VCoSn2 (space group Pnma, no. 62) | a learned potential, on a structure that the potential relaxed and DFT didn't | MLIP-relaxed volume (no DFT relaxation) 17.46 Å^3/atom | MLIP formation energy (MLIP-relaxed structure, no DFT relaxation) 0.169 eV per atom | ML-potential decomposition energy (negative if stable, structure relaxed by the potential and not by DFT) 330 meV per atom
Ti3Ni20P6 (space group R3m, no. 160) | r2SCAN meta-GGA | ρ 7.49 g cm⁻³ | energy above the convex hull of competing phases 60 meV per atom | cohesive energy 4.88 eV per atom | D(E_F) 0.66 per eV per atom
Y2FeCo3Si4 (space group C222, no. 21) | r2SCAN meta-GGA | bulk elastic modulus 157 GPa
NaSr2MgRe2O9 (space group P4/mmm, no. 123) | r²SCAN, intrinsic part, bands filled at 300 K | r2SCAN spin Hall conductivity with spin polarization parallel to the spin current 36 ħ/e S/cm | σ_SH (r2SCAN) -42 ħ/e S/cm
TiMo2C2 (space group P-3m1, no. 164) | DFT (PBEsol) | bulk elastic modulus 288 GPa
C49 titanium digermanide, spin-orbit: if heavy | linear response in r²SCAN | total EPC strength 0.22
Ga4BiSb3 (space group P-43m, no. 215), (110) surface plane | r2SCAN meta-GGA | surface energy per unit area 0.52 J m⁻²
NdTiNbO6 (space group Pna21) | r²SCANh | ρ 5.77 g cm⁻³
HfPtSb (space group F-43m, no. 216) | r²SCAN+rVV10 | ρ 12.69 g cm⁻³ | energy above the convex hull of competing phases 211 meV per atom | cohesive energy 5.92 eV per atom | D(E_F) 0.86 per eV per atom
Hg2WO5 (space group P1, no. 1) | r2SCAN meta-GGA | ρ 7.18 g cm⁻³ | energy above the convex hull of competing phases 83 meV per atom | cohesive energy 4.19 eV per atom
CsSn2GeSb3 (space group Pnma, no. 62), temperature: 300 | Boltzmann equation in r²SCAN | κ_l,avg (300 K, phonon BTE, r2SCAN) 0.83 W/m·K | lattice thermal conductivity along the least conductive direction at 300 K (BTE, r2SCAN) 0.20 W/m·K | highest-to-lowest directional ratio of lattice thermal conductivity κ_l at 300 K obtained by solving the BTE with r2SCAN force constants 9.25 | mean ratio of phonon line width to phonon frequency at 300 K (DFT-BTE, r2SCAN) 1.50 % | Wigner coherence term as a fraction of the total lattice thermal conductivity at 300 K (r2SCAN, Boltzmann transport) 7.02 %
Sr2Pt (space group I4/mcm, no. 140), (312) surface plane | r2SCAN meta-GGA | surface energy per unit area 0.54 J m⁻²
BaSr3In8Ge15 (space group R3, no. 146), temperature: 300 | r2SCAN meta-GGA | maximum directional lattice thermal conductivity at 300 K from the Boltzmann transport equation with r2SCAN 0.30 W/m·K | mean κ_lat at 300 K with no phonon–isotope scattering (r2SCAN phonon BTE) 0.27 W/m·K | 4-phonon to total scattering rate ratio for heat-carrying modes (phonon BTE, r2SCAN, 300 K) 14.7 % | Λ at κ_cum/κ_L = 0.5 (r2SCAN phonon BTE, 300 K) 1.7 nm | lattice thermal conductivity along the a axis at 300 K from the Boltzmann transport equation with r2SCAN 0.26 W/m·K | b-axis lattice thermal conductivity at 300 K from the Boltzmann transport equation with r2SCAN 0.26 W/m·K
In2GaAlP4 (space group I-42m, no. 121) | r2SCAN meta-GGA | formation energy per atom -0.48 eV per atom
CaTaNbO6 (space group P3, no. 143) | r²SCANh | calculated electronic band gap 5.36 eV
MgP2 (space group P4_12_12, no. 92) | r²SCAN+rVV10 | formation energy per atom -0.46 eV per atom
CsB2PO6 (space group Pna2_1, no. 33), (010) surface plane | r2SCAN meta-GGA | surface energy per unit area 0.30 J m⁻²
Cu2CdTiS4 (space group Pc, no. 7) | HISS | band gap calculated with HISS 2.42 eV | calculated difference between the lowest direct and fundamental band gaps (E_dir − E_g) in HISS 0.13 eV
Li2Y2MgHfZr3N8 (space group P3m1, no. 156) | DFT (PBEsol) | electrical resistivity of a square nanowire 8 nm wide at 300 K 33.2 uOhm cm
BaSm2PtO5 (space group P4/mbm, no. 127) | HSE06 hybrid DFT (remark: 4f levels left out) | calculated electronic band gap 3.89 eV
BaSrAu3 (space group Cmcm, no. 63) | r2SCAN meta-GGA | ρ 9.35 g cm⁻³ | energy above the convex hull of competing phases 6 meV per atom | cohesive energy 3.64 eV per atom | D(E_F) 0.41 per eV per atom
TlCdSbS3 (space group Pmn2_1, no. 31) | r2SCAN meta-GGA | formation energy per atom -0.52 eV per atom
YGe2Si6O (space group R-3m) | r2SCAN meta-GGA | shear modulus of elasticity 66 GPa | modulus of elasticity 162 GPa
ZrNb3O (space group P4/nmm, no. 129) | phonons alone in r²SCAN, at 300 K | r2SCAN electron mean free path at 300 K 2.8 nm